Simulation summary

PBE0-D3(BJ) run on gaseous AsF2 finished: d(As-F), centre to ligand = 1.729 Å, intrinsic atomic orbital charge on the central As = 1.02 e, QTAIM charge on the central As = 1.37 e